DFT results

Formula  Space group  Case  Method  Remark  Result
monoclinic HfO2  P21/c  Ba on Hf's site next to interstitial H, net spin 1 μB at charge -2 and 0 μB at charge -3  DFT-r2SCAN  one charge is never the lowest (negative U); this method missed its lab check  (2-/3-) thermodynamic transition level above the valence band edge 1.77 eV; (2-/3-) thermodynamic transition level below the conduction band edge 2.82 eV
4H-SiC  -  F-vacancy pair (F_C–V_C), C(k) and C(k) sites, total magnetization 0 μ_B (q = +3) and 1 μ_B (q = +2), metastable structure at q = +3  DD-r2SCAN  -  (3+/2+) thermodynamic transition level above the valence band edge 1.01 eV; (3+/2+) thermodynamic transition level below the conduction band edge 2.50 eV
ordered Hf0.5Zr0.5O2  Pc  vacancy-H pair (V_O–H_i), O site, CN = 2 Hf + 2 Zr, ⟨d⟩ = 2.19 Å, M = 0 μB (q = -1) and 1 μB (q = -2), metastable geometry for q = -2  DD-r2SCAN  -  (-/2-) thermodynamic transition level above the valence band edge 5.72 eV; (-/2-) thermodynamic transition level below the conduction band edge 0.61 eV
diamond cubic Si  Fd-3m  Au on Si's site next to N on Si's site, in its lowest form at each charge  DFT-HSE06  the spin is unsure  (0/-) thermodynamic transition level above the valence band edge 0.74 eV; pressure coefficient of the energy separation from the VBM up to the (0/-1) level 0 meV/GPa; d[EC − ε(0/-1)]/dP -18 meV/GPa
α-quartz SiO2  P3_221  C-vacancy pair (C_Si–V_O), spin magnetic moments of 1 and 0 μB in charge states +1 and 0, respectively, metastable in charge state +1  DFT-HSE06  one charge is never the lowest (negative U)  (+/0) thermodynamic transition level above the valence band edge 3.20 eV; (+/0) thermodynamic transition level below the conduction band edge 4.63 eV
β-Si3N4  -  P-O pair (P_Si–O_i), total magnetization (μB): 1 for q = 0, 0 for q = -1  DD-r2SCAN  it has rearranged away from the named sites  (0/-) thermodynamic transition level above the valence band edge 2.28 eV; (0/-) thermodynamic transition level below the conduction band edge 4.68 eV